Relaxed structures from a DFT study of interstitial O near the interface of amorphous Al2O3 on amorphous InGaZnO4

They can include metastable forms and reference structures, such as a clean host or a free molecule. Learned potentials proposed many of the starting structures, and made any amorphous part.

A periodic cell (Al104Ga40In40O317Zn40, charge -1, net moment 1 μB), relaxed in HSE06:
541
Lattice="11 11 0 -11 11 0 0 0 25.6374" pbc="T T T"
Ga -2.599 3.697 0.218
O -3.406 9.505 0.233
O 7.56 9.483 0.237
O 0.329 10.022 0.201
O -1.234 15.871 0.21
In 2.527 14.979 0.331
Ga -2.82 14.819 0.401
In 2.691 4.007 0.529
O -5.247 7.14 0.576
O 5.678 7.241 0.607
Zn -7.452 11.589 0.621
Zn 6.84 11.225 0.659
Zn -4.013 11.319 0.705
Zn 3.561 11.617 0.653
O -0.085 21.531 0.767
In -7.347 7.521 1.03
In -1.551 9.172 1.03
Ga 5.693 16.258 1.02
O 1.456 18.806 0.981
O -1.947 5.28 1.063
In 3.597 7.574 1.058
O 1.422 7.757 1.11
O 5.878 14.213 1.136
In -1.627 20.176 1.136
In -0.006 6.162 1.165
O -5.113 14.303 1.157
Ga -5.221 16.399 1.174
O 3.836 16.374 1.209
O 3.895 5.464 1.296
In -0.005 17.257 1.259
Zn -0.191 14.144 1.443
O -7.661 9.851 1.525
O 3.328 9.882 1.534
O -3.256 16.428 1.531
O -1.891 2.631 1.596
Zn 0.013 2.909 1.64
Zn -9.561 9.678 1.6
O 0.321 12.178 1.622
O -7.747 13.26 1.645
O 3.11 13.284 1.594
O -2.039 13.762 1.712
Zn 1.46 9.709 1.811
O 0.964 15.561 2.117
O 0.956 4.514 2.23
O 5.751 11.316 2.294
O -5.236 11.357 2.314
O -2.241 10.708 2.399
O 0.834 1.359 2.478
O -1.39 7.605 2.486
Ga -5.451 13.188 2.542
O 8.845 10.614 2.645
Ga 5.767 13.129 2.552
O -1.34 18.504 2.557
O -4.625 5.576 2.817
Zn -2.563 5.787 2.868
O -6.695 7.742 3.027
Ga -0.678 11.476 2.972
O 4.219 7.823 3.083
Ga 10.476 11.339 3.133
O -4.861 16.702 3.098
Ga -8.516 12.92 3.325
Zn -2.638 17.037 3.294
O 0.33 9.842 3.421
In -6.739 9.941 3.41
In 4.257 9.971 3.428
Ga 2.812 13.081 3.366
Zn -2.175 2.833 3.497
O 0.466 20.715 3.472
Zn -2.322 13.951 3.576
O 1.086 17.753 3.606
O 0.962 6.777 3.7
O -4.016 13.14 3.812
O 7.109 13.07 3.819
Ga -0.332 8.074 3.926
O -6.545 13.736 3.93
O 4.575 13.697 3.871
Zn 5.006 15.7 3.946
Ga 1.396 15.905 3.909
Ga 1.296 4.932 4.029
Ga -0.199 19.023 3.963
In -3.682 11.002 4.082
O 2.847 11.402 4.062
Zn -6.165 15.681 4.089
O -1.745 4.544 4.232
Zn 2.771 7.23 4.227
In -4.983 7.372 4.241
In 7.422 10.945 4.214
O -8.037 11.381 4.212
Zn 2.901 18.145 4.225
O 1.628 14.053 4.332
In 5.89 7.419 4.401
O -4.983 9.427 4.354
O 5.99 9.475 4.429
O -1.754 15.592 4.364
O 1.683 3.095 4.501
O -0.945 12.542 4.451
O 3.226 16.217 4.534
O -0.996 1.449 4.592
O 3.111 5.334 4.661
O -3.113 6.941 4.967
Zn -9.357 10.19 5.017
Zn 1.54 10.259 4.984
O -8.028 8.813 5.131
O 2.895 8.909 5.146
O -3.181 17.934 5.072
O -2.303 10.122 5.436
Ga -5.366 13.418 5.454
Ga 5.698 13.431 5.482
O 6.148 15.239 5.513
O 8.705 10.056 5.629
Zn 0.066 14.048 5.62
O -4.905 15.238 5.633
Zn 0.068 2.959 5.673
O -0.414 8.197 5.729
O -0.392 19.088 5.746
O 0.866 15.959 5.83
O 0.753 4.943 5.932
In -2.779 5.05 5.922
O -4.444 11.919 5.939
O 6.595 11.936 5.989
O -5.92 6.873 6.097
In -2.843 16.001 6.052
O 5.011 6.92 6.223
In 2.775 15.051 6.334
In 2.717 4.01 6.37
In -1.285 11.597 6.416
In -2.404 8.286 6.518
In 9.771 11.537 6.55
O -6.883 13.322 6.629
O 4.123 13.341 6.568
In -2.343 19.231 6.65
Zn 0.222 6.605 6.703
O -10.181 10.72 6.725
O 0.774 10.796 6.707
Zn 0.264 17.536 6.731
In -7.128 8.303 6.925
In 3.758 8.348 6.953
O -1.307 13.653 7.016
O -1.275 2.604 7.108
Zn -8.274 11.945 7.094
Zn 2.702 11.979 7.105
O 1.455 13.577 7.148
O 1.448 2.514 7.214
Zn -5.381 5.412 7.347
O -1.672 6.378 7.349
O -6.863 10.4 7.303
O 4.127 10.438 7.307
Zn -5.453 16.404 7.411
O -1.624 17.302 7.406
O 1.667 7.752 7.627
O 1.719 18.689 7.62
In 6.357 10.832 7.686
In -4.664 10.855 7.653
O -3.582 4.449 7.752
O -3.968 8.855 7.791
O 7.046 8.837 7.87
Ga 0.774 9.375 7.907
O -3.621 15.451 7.886
Ga 0.813 20.302 7.921
O 3.912 4.502 8.018
O 3.97 15.521 7.974
O -2.572 11.446 8.115
O 8.417 11.429 8.199
In -2.936 13.559 8.51
In 8.059 13.575 8.5
Ga -6.609 13.727 8.547
Ga 4.397 13.747 8.53
O -0.895 9.105 8.672
O -4.938 12.887 8.675
O 6.06 12.91 8.663
O -0.879 20.049 8.655
In 0.21 3.033 8.823
In 0.234 14.039 8.791
Zn -2.481 5.539 8.983
O -6.817 8.335 9.023
O 4.133 8.377 9.051
O -7.682 12.165 9.138
O 3.293 12.223 9.116
Zn -2.447 16.509 9.064
Ga -7.132 10.235 9.191
Ga 3.849 10.278 9.193
O -5.088 6.129 9.253
O 5.849 6.147 9.295
O 1.933 9.828 9.347
O -9.044 9.773 9.361
O -0.068 1.119 9.617
O -1.61 3.816 9.642
Zn 2.223 7.655 9.599
In -4.716 8.16 9.624
O -0.062 12.141 9.587
O -1.569 14.78 9.636
Zn 2.251 18.613 9.579
In 6.23 8.16 9.661
O -5.315 10.378 9.794
O 5.648 10.419 9.815
In -1.642 10.912 9.935
O 1.655 3.907 10.01
In 9.34 10.929 10.02
O 1.67 14.908 9.996
Ga -1.034 7.922 10.147
Zn -9.352 11.524 10.149
O -2.691 7.074 10.22
Zn 1.633 11.55 10.174
Ga -1.026 18.909 10.166
Ga 4.701 16.309 10.349
O -2.68 18.052 10.252
Ga 4.656 5.299 10.381
O 0.47 6.953 10.408
O -6.496 14.441 10.37
O 4.519 14.454 10.351
O 0.486 17.943 10.414
Zn -4.877 12.235 10.556
Zn 6.101 12.28 10.563
O -2.917 12.47 10.594
O 8.055 12.496 10.625
O 3.182 6.452 10.784
O 3.218 17.438 10.762
Ga 2.854 3.019 11.173
Ga 2.869 14.03 11.163
O -1.255 9.388 11.313
O -1.259 20.374 11.335
In 1.226 5.355 11.586
In 1.23 16.352 11.593
In -1.821 2.85 11.701
O -8.828 12.424 11.736
O 2.19 12.435 11.746
In -1.806 13.827 11.703
O -7.614 9.357 11.868
O 3.368 9.369 11.892
O -5.55 5.931 12.012
O 5.421 5.936 12.039
Zn -3.46 6.259 11.959
Ga -6.769 7.52 11.986
Ga 4.207 7.523 12.008
O -5.104 8.484 11.96
O 5.878 8.489 11.962
Zn -3.477 17.255 11.974
O -0.064 3.716 12.178
O -0.065 14.731 12.182
O -5.733 12.21 12.255
O 5.253 12.231 12.269
O -2.871 4.513 12.415
Zn -5.993 10.324 12.413
Zn 4.996 10.34 12.406
O -2.879 15.501 12.399
O 2.85 4.265 12.498
O 2.857 15.269 12.492
O -0.855 1.139 12.836
O -0.829 12.155 12.839
Ga 0.97 1.291 13.108
Ga -1.198 8.911 13.094
Ga 0.993 12.302 13.127
Ga -1.208 19.91 13.133
O -2.692 7.734 13.203
O -2.712 18.739 13.223
Ga -8.713 9.105 13.345
Zn 4.353 4.884 13.448
O 0.557 8.262 13.444
Ga 2.285 9.123 13.38
Zn 4.362 15.899 13.431
O 0.552 19.259 13.442
O 3.264 7.351 13.548
O 3.278 18.334 13.52
O 0.63 5.579 13.668
Ga -5.045 13.031 13.706
Ga 5.944 13.042 13.726
O 0.635 16.589 13.676
Ga -4.298 8.425 13.758
Ga 6.681 8.428 13.774
O -3.195 13.187 13.82
O 7.793 13.188 13.84
Al 0.014 3.979 13.922
O -9.458 10.754 13.935
Al 0.017 14.99 13.93
O 1.534 10.765 13.975
O -5.119 14.832 14.025
O 5.883 14.848 14.033
Al -3.223 4.051 14.077
O -4.723 10.177 14.073
O 6.247 10.178 14.084
Al -3.229 15.052 14.067
O 1.034 2.619 14.355
O 1.053 13.639 14.357
O -1.495 9.921 14.574
O 9.496 9.909 14.623
Al 0.68 6.955 14.664
Al 0.669 17.964 14.676
O -1.504 3.856 14.849
In -1.68 12.049 14.803
In 9.307 12.038 14.811
O -1.511 14.877 14.845
O -3.508 5.564 15.045
O -3.528 16.564 15.044
O -7.877 9.217 15.105
O -5.233 7.59 15.212
O 5.744 7.595 15.23
O 3.092 9.214 15.152
Al -7.329 7.492 15.328
O 4.146 5.68 15.37
Al 3.658 7.493 15.355
O -5.66 12.431 15.385
O 5.328 12.44 15.403
O 4.155 16.683 15.357
O -0.775 7.213 15.602
O -0.783 18.214 15.622
Al -9.035 10.424 15.67
Al 1.942 10.427 15.721
Al -4.781 10.917 15.674
Al 6.191 10.914 15.687
Al -5.143 5.654 15.828
O 1.992 6.74 15.775
Al -5.156 16.657 15.842
O 2.002 17.755 15.763
O 3.086 3.387 15.874
O 3.091 14.394 15.883
Al -1.154 8.953 16.021
Al 1.402 2.519 16.122
Al 2.501 5.036 16.146
Al -2.332 6.461 16.064
Al 1.402 13.529 16.129
Al 2.501 16.045 16.132
Al -2.346 17.462 16.056
Al -1.158 19.946 16.096
O -3.141 11.278 16.232
O 7.833 11.276 16.239
O -8.763 11.991 16.319
O 2.237 12 16.347
O -0.46 1.863 16.419
O 0.719 4.247 16.402
O -2.779 8.223 16.356
O 8.194 8.211 16.369
O 0.445 9.665 16.427
O -0.458 12.882 16.397
Al -6.392 13.728 16.431
O 0.718 15.261 16.388
O 0.488 20.638 16.369
Al 4.608 13.741 16.453
Al -1.137 3.559 16.688
Al -1.145 14.567 16.682
O -5.439 9.734 16.782
O 5.536 9.735 16.805
O -5.238 15.065 16.79
O 5.774 15.075 16.796
Al -4.461 8.198 16.913
Al 6.514 8.193 16.936
O -2.05 5.111 17.198
O -2.904 13.773 17.216
O 8.098 13.769 17.232
O -2.076 16.119 17.203
O -7.002 7.662 17.275
O 3.981 7.661 17.31
O -4.311 6.372 17.353
O -4.348 17.366 17.371
Al -3.678 4.284 17.625
Al -3.694 15.275 17.624
O -8.26 10.14 17.676
O 2.719 10.146 17.714
Al -6.782 9.307 17.827
Al -3.065 12.128 17.782
Al 7.919 12.123 17.785
O 2.613 5.207 17.91
Al 4.197 9.309 17.86
O -6.71 12.875 17.926
O 2.615 16.221 17.894
O 4.295 12.897 17.954
O 1.539 2.512 18.129
Al 0.974 9.572 18.146
O 1.54 13.541 18.134
Al 1.004 20.548 18.074
Al -8.367 12.013 18.16
Al 2.632 12.031 18.187
Al 2.786 17.886 18.336
Al 2.762 6.876 18.36
Al 1.14 4.3 18.513
O -0.718 14.476 18.543
Al 1.144 15.324 18.507
O -0.809 20.04 18.503
O -0.703 3.456 18.55
O 1.385 7.92 18.555
O -4.489 11.511 18.639
O 1.4 18.922 18.556
Al -0.093 1.767 18.735
O -4.203 8.481 18.686
O 6.757 8.473 18.713
O -0.777 9.085 18.657
O 6.503 11.498 18.656
O -1.64 11.812 18.77
O 9.347 11.777 18.763
Al -0.087 12.809 18.771
O 0.09 16.733 18.812
O 0.116 5.719 18.878
O -10.133 11.153 18.853
O 0.884 11.212 18.895
Al -3.749 6.774 19.118
Al -3.788 17.756 19.14
Al -1.532 16.029 19.233
O -3.484 4.7 19.329
Al -1.52 5.007 19.262
Al -0.286 7.406 19.285
O -3.525 15.687 19.334
Al -0.286 18.397 19.258
O -2.029 6.797 19.35
O -2.057 17.806 19.364
Al -5.896 12.445 19.456
Al 5.119 12.446 19.477
O -6.399 9.309 19.591
O 4.582 9.33 19.639
Al 9.522 10.247 19.626
Al -1.49 10.315 19.699
Al -4.578 9.932 19.77
Al 6.415 9.938 19.8
O -7.66 11.803 19.893
O 3.395 11.793 19.912
O 3.516 17.762 19.939
O 3.47 6.758 19.979
O 1.848 4.248 20.314
O 5.942 6.348 20.314
O -5.004 6.36 20.296
O 1.84 15.303 20.302
O -5.072 13.753 20.42
O 6 13.797 20.378
O 0.456 1.84 20.526
O 8.044 10.122 20.497
O -2.989 10.185 20.511
O 0.464 12.94 20.545
Al -6.076 7.74 20.706
Al 4.877 7.734 20.748
Al -9.985 11.126 20.731
Al -4.897 15.574 20.739
Al 6.19 15.619 20.75
O -8.903 9.687 20.819
O 2.013 9.719 20.825
Al 0.984 11.212 20.773
O -5.442 11.282 20.853
O 5.671 11.339 20.922
O -1.197 4.66 21
Al 2.938 5.456 21.034
O 0.134 7.442 20.999
Al 3.714 10.337 20.987
Al -7.203 10.366 20.967
O -1.211 15.71 20.991
Al 2.997 16.457 20.996
O 0.188 18.399 20.963
O -0.499 21.24 21.047
O -0.563 10.43 21.144
O -4.718 8.734 21.41
O 6.248 8.745 21.439
Al 1.315 3.009 21.453
Al 1.311 14.102 21.513
O 4.419 15.535 21.549
O 4.349 4.531 21.61
Al 6.6 12.714 21.702
Al 1.753 19.113 21.717
Al 0.099 5.766 21.847
Al 1.642 8.161 21.774
Al -4.473 12.567 21.783
Al 0.161 16.756 21.846
O -7.265 8.339 21.954
O 3.657 8.368 21.973
Al 7.655 9.531 22.106
Al -3.384 9.617 22.135
O -2.8 13.159 22.071
O 1.984 17.33 22.14
O 1.883 6.304 22.162
O 8.27 13.24 22.208
Al -2.254 14.908 22.153
O -3.814 15.799 22.196
O -3.756 4.782 22.259
Al -2.122 4.039 22.385
O 2.746 13.465 22.421
O -8.32 13.378 22.467
O -9.958 11.272 22.562
O 1.068 11.428 22.567
O 0.53 3.981 22.664
O 0.639 15.159 22.7
O -7.093 10.904 22.78
O 3.889 10.942 22.751
Al -0.324 21.009 22.815
Al -0.365 10.279 22.918
Al -6.877 14.315 22.883
Al 4.191 14.365 22.854
O -1.895 19.957 22.94
O -1.918 9.133 23.03
O -4.042 11.066 22.992
O -1.068 6.037 23.129
O 7.14 11.04 23.076
O 5.642 13.343 23.069
O -5.401 13.373 23.086
O 0.763 8.853 23.276
Al -8.507 11.786 23.289
Al 2.521 11.919 23.284
O -0.877 17.047 23.278
O 0.84 19.627 23.302
O -5.797 6.425 23.372
O 5.098 6.513 23.451
Al -6.683 7.865 23.535
Al 4.185 7.957 23.597
Al -4.397 16.72 23.622
Al -4.284 5.735 23.672
Al 5.392 10.864 23.688
Al 8.45 12.273 23.714
Al -1.63 7.516 23.777
Al -5.624 10.821 23.78
Al -2.263 12.786 23.79
O -1.656 14.478 23.777
Al -1.668 18.451 23.881
O 9.948 11.349 23.997
O -1.688 3.669 24.146
O -3.325 7.156 24.201
O -5.566 9.102 24.241
O 5.426 9.154 24.191
O -0.949 11.632 24.176
O -3.383 18.106 24.196
Al 0.081 3.93 24.334
Al -0.163 15.467 24.323
O -6.953 14.47 24.64
O 4.118 14.504 24.609
O 2.869 8.093 24.735
O 3.033 18.786 24.671
Al 1.266 18.532 24.753
O -8.926 11.518 24.947
O -4.332 15.515 24.923
Al 1.077 8.461 25.017
O 2.163 11.751 24.951
Al -5.235 13.732 24.971
Al 5.762 13.675 24.981
O -4.265 4.563 25.05
O 7.54 12.896 25.119
O -3.436 12.999 25.14
O 1.138 16.682 25.051
Al 0.313 0.741 25.183
Al -4.358 8.216 25.194
Al 6.588 8.215 25.157
O 5.208 11.834 25.17
O -5.774 11.852 25.219
O 0.377 2.489 25.338
O 1.045 5.044 25.279
O -0.686 7.731 25.269
O 0.665 13.952 25.266
Al 0.465 11.963 25.443
O -0.77 18.813 25.357
